{"formula": "ordered In0.5Al0.5P0.5As0.5", "sg": "R3m, #160", "case": "+2.25% shear deformation between [1-100] and [0001]", "xc": "GFN1-xTB (tight binding)", "energy relative to the unstrained cell [meV/atom]": 0.675, "shear stress [GPa]": 0.412}
{"formula": "Al4PAs2Sb", "sg": "Pmm2", "case": "+2% biaxial strain in the (001) plane", "xc": "PET-OMat-S (machine-learned potential)", "energy relative to the unstrained cell [meV/atom]": 6.092, "mean in-plane stress, positive in tension [GPa]": 1.962}
{"formula": "rock-salt argentous fluoride", "case": "ε_biax = +2.25% in the (001) plane, all other strains zero", "xc": "PBE", "energy relative to the unstrained cell [meV/atom]": 5.352, "mean in-plane stress, positive in tension [GPa]": 2.283}
{"formula": "hexagonal YAlO3", "sg": "P63/mmc", "case": "-2.4% uniaxial strain along [1-100]", "xc": "MACE-MPA-0+D3(BJ) (machine-learned potential)", "energy relative to the unstrained cell [meV/atom]": 3.277, "uniaxial stress, positive in tension [GPa]": -3.668}
{"formula": "SiO2 (silicon(IV) oxide)", "sg": "Pccn, #56", "case": "-0.8% biaxial strain parallel to (100)", "xc": "non-SCC DFTB (tight binding)", "energy relative to the unstrained cell [meV/atom]": 1.036, "mean in-plane stress, positive in tension [GPa]": -1.595}
{"formula": "TiTaAl2", "sg": "P3m1", "case": "+1.2% biaxial strain in the (0001) plane", "xc": "SevenNet-l3i5 (machine-learned potential)", "energy relative to the unstrained cell [meV/atom]": 1.595, "mean in-plane stress, positive in tension [GPa]": 1.250}
{"formula": "O6PbSrTi2", "sg": "P4/mmm, #123", "case": "ε_biax = +1% in the (001) plane, all other strains zero", "xc": "PBE", "energy relative to the unstrained cell [meV/atom]": 2.689, "mean in-plane stress, positive in tension [GPa]": 3.837}
{"formula": "In2Ga2P3Sb", "sg": "Amm2", "case": "+1.5% shear strain between [001] and [010]", "xc": "PET-OMat-S (machine-learned potential)", "energy relative to the unstrained cell [meV/atom]": 0.697, "shear stress [GPa]": 0.592}
{"formula": "monoclinic hafnium(IV) oxide", "sg": "P2_1/c, #14", "case": "-1.5% uniaxial deformation along [010]", "xc": "PBE", "energy relative to the unstrained cell [meV/atom]": 2.198, "uniaxial stress, positive in tension [GPa]": -3.882}
{"formula": "MgS2Sr", "sg": "R-3m, #166", "case": "+2% uniaxial deformation along [11-20]", "xc": "PBEsol", "energy relative to the unstrained cell [meV/atom]": 2.178, "uniaxial stress, positive in tension [GPa]": 1.583}
{"formula": "CuTi", "sg": "P-6m2, #187", "case": "-1.6% biaxial strain parallel to (0001)", "xc": "EAM (force field)", "remark": "doubtful: it relaxed to a cell whose proportions differ from the given one's by over 8%", "energy relative to the unstrained cell [meV/atom]": 5.037, "mean in-plane stress, positive in tension [GPa]": -3.467}
{"formula": "pre-perovskite lead(II) titanate", "sg": "I4/m, #87", "case": "ε_biax = +2.25% in the (001) plane, all other strains zero", "xc": "PBE", "energy relative to the unstrained cell [meV/atom]": 4.825, "mean in-plane stress, positive in tension [GPa]": 2.125}
{"formula": "PbFCl-type zirconium oxide sulfide", "case": "-1% biaxial strain parallel to (001)", "xc": "SevenNet-l3i5 (machine-learned potential)", "energy relative to the unstrained cell [meV/atom]": 2.384, "mean in-plane stress, positive in tension [GPa]": -2.730}
{"formula": "Mg3CdZn4O8", "sg": "Pm", "case": "+2.4% biaxial strain in the (001) plane, other dimensions held", "xc": "r²SCAN", "energy relative to the unstrained cell [meV/atom]": 12.21, "mean in-plane stress, positive in tension [GPa]": 6.486}
{"formula": "ordered In0.5Al0.5N", "sg": "P3m1, #156", "case": "+1.6% biaxial strain parallel to (0001)", "xc": "CHGNet 0.3.0+D3(BJ) (machine-learned potential)", "energy relative to the unstrained cell [meV/atom]": 5.345, "mean in-plane stress, positive in tension [GPa]": 4.030}
{"formula": "ordered W0.5Mo0.5", "sg": "Ama2, #40", "case": "uniaxial strain ∥ [010]: +2.4%, transverse dimensions constant", "xc": "EAM (force field)", "energy relative to the unstrained cell [meV/atom]": 13.02, "uniaxial stress, positive in tension [GPa]": 10.43}
{"formula": "ordered In0.5Ga0.25Al0.25N", "sg": "P2_1, #4", "case": "+1.5% shear deformation between [100] and [010]", "xc": "PBEsol", "energy relative to the unstrained cell [meV/atom]": 0.621, "shear stress [GPa]": 1.018}
{"formula": "O8ScTa2Y", "sg": "C2, #5", "case": "+4.5% shear deformation between [100] and [010]", "xc": "LDA", "energy relative to the unstrained cell [meV/atom]": 4.812, "shear stress [GPa]": 3.056}
{"formula": "SeTeW", "case": "2D form, in-plane strain: +2.4%, biaxial", "xc": "SevenNet-l3i5 (machine-learned potential)", "energy relative to the unstrained cell [meV/atom]": 13.98, "mean in-plane stress, positive in tension [N/m]": 2.633}
{"formula": "ordered Hf0.25Zr0.25Ti0.5O2", "sg": "C222, #21", "case": "+1.5% biaxial strain parallel to (001)", "xc": "PBEsol", "energy relative to the unstrained cell [meV/atom]": 3.277, "mean in-plane stress, positive in tension [GPa]": 2.897}
{"formula": "AlZn", "sg": "R-3m, #166", "case": "+3% biaxial strain parallel to (0001)", "xc": "PET-OMAD-S (machine-learned potential)", "energy relative to the unstrained cell [meV/atom]": 3.641, "mean in-plane stress, positive in tension [GPa]": 1.360}
{"formula": "Ba2LaNbO6", "sg": "C2/m, #12", "case": "-2% biaxial strain parallel to (001)", "xc": "PET-OMAD-S (machine-learned potential)", "energy relative to the unstrained cell [meV/atom]": 5.135, "mean in-plane stress, positive in tension [GPa]": -2.701}
{"formula": "LuAuGe", "sg": "P63mc", "case": "-1% uniaxial strain along [0001]", "xc": "PBEsol", "energy relative to the unstrained cell [meV/atom]": 0.889, "uniaxial stress, positive in tension [GPa]": -1.334}
{"formula": "ZrS2", "case": "sheet, +0.75% uniaxial strain along a shortest lattice vector", "xc": "PET-OMAD-S+D3(BJ) (machine-learned potential)", "energy relative to the unstrained cell [meV/atom]": 0.458, "uniaxial stress, positive in tension [N/m]": 0.523}
{"formula": "cubic spinel trigermanium tetranitride", "case": "-1% biaxial strain parallel to (111)", "xc": "PET-OMat-S (machine-learned potential)", "energy relative to the unstrained cell [meV/atom]": 3.595, "mean in-plane stress, positive in tension [GPa]": -5.721}
{"formula": "CNaO2", "sg": "P2_1/c, #14", "case": "+0.5% uniaxial deformation along [010]", "xc": "WC", "energy relative to the unstrained cell [meV/atom]": 0.075, "uniaxial stress, positive in tension [GPa]": 0.404}
{"formula": "Pd3Ag3Sn2", "sg": "Pmm2", "case": "-2.4% biaxial strain in the (100) plane", "xc": "PBEsol", "remark": "doubtful", "energy relative to the unstrained cell [meV/atom]": 12.35}
{"formula": "MoN2Zr", "sg": "P-3m1, #164", "case": "-3% biaxial strain parallel to (0001)", "xc": "PET-OMAD-S (machine-learned potential)", "energy relative to the unstrained cell [meV/atom]": 32.53, "mean in-plane stress, positive in tension [GPa]": -17.24}
{"formula": "GeSi2O6", "sg": "C222", "case": "+2% biaxial strain in the (100) plane, other dimensions held", "xc": "rigid-ion Morse (force field)", "energy relative to the unstrained cell [meV/atom]": 10.56, "mean in-plane stress, positive in tension [GPa]": 5.499}
{"formula": "ordered Sn0.25Ge0.25Si0.5O2", "sg": "Cmm2, #35", "case": "-3% biaxial strain parallel to (001)", "xc": "rigid-ion Morse (force field)", "energy relative to the unstrained cell [meV/atom]": 27.75, "mean in-plane stress, positive in tension [GPa]": -16.53}
{"formula": "GaSe (gallium monoselenide)", "case": "2D form, uniaxially strained by +1% along a shortest lattice vector", "xc": "PBE", "energy relative to the unstrained cell [meV/atom]": 0.523, "uniaxial stress, positive in tension [N/m]": 0.639}
{"formula": "AsMn3Ni3P2", "sg": "P-6, #174", "case": "+1.2% biaxial strain parallel to (0001)", "xc": "SevenNet-0 (machine-learned potential)", "energy relative to the unstrained cell [meV/atom]": 2.411, "mean in-plane stress, positive in tension [GPa]": 2.602}